Calculated properties

Q: What does r2SCAN give for rhombohedral VNbC2 [R-3m]?
A: The total magnetic moment per atom is 0.00 μB per atom.

Task: estimate the r2SCAN+U result for monoclinic PuZnSrO5 [C2/c].
Answer: total magnetic moment per atom 0.00 μB per atom

Q: What does r2SCAN give for Cr4Al3 [I4/mmm]?
A: The total magnetic moment per atom is 0.00 μB per atom.

Q: What does r2SCAN+U give for trigonal MnZn2Tl3F9 [P-3m1]?
A: The total magnetic moment per atom is 0.00 μB per atom.

Task: estimate the r2SCAN+U result for tetragonal TaTiSr2O6 [P4/mmm].
Answer: total magnetic moment per atom 0.00 μB per atom

Q: What does r2SCAN give for trigonal IrRhLa6 [P-31c]?
A: The total magnetic moment per atom is 0.00 μB per atom.

Q: What does r2SCAN+U give for monoclinic VMnO4 [C2/m]?
A: The total magnetic moment per atom is 0.00 μB per atom.

Q: What does r2SCAN+rVV10 give for NpS3 [P21/m]?
A: The total magnetic moment per atom is 0.75 μB per atom.

Q: What does r2SCAN give for tetragonal Ga2TaZr2 [P4/mbm]?
A: The total magnetic moment per atom is 0.00 μB per atom.

Q: What does r2SCAN+rVV10 give for monoclinic Pu2NpRb3Se6 [C2/m]?
A: The total magnetic moment per atom is 1.17 μB per atom.

Task: estimate the r2SCAN+U result for Sr3CeTi4O12 [Pm].
Answer: total magnetic moment per atom 0.00 μB per atom

Q: What does r2SCAN give for orthorhombic Mn2VB4 [Immm]?
A: The total magnetic moment per atom is 0.65 μB per atom.

Task: estimate the r2SCAN+U result for Rb4AgNp3O12 [Im-3m].
Answer: total magnetic moment per atom 0.00 μB per atom

Task: estimate the r2SCAN result for CdAmTiSbO7 [Imma].
Answer: total magnetic moment per atom 0.55 μB per atom

Q: What does r2SCAN give for rhombohedral Co10FeMn4Si5 [R-3m]?
A: The total magnetic moment per atom is 1.30 μB per atom.

Task: estimate the r2SCAN+U result for rhombohedral NpMg3Cs2F12 [R-3m].
Answer: total magnetic moment per atom 0.17 μB per atom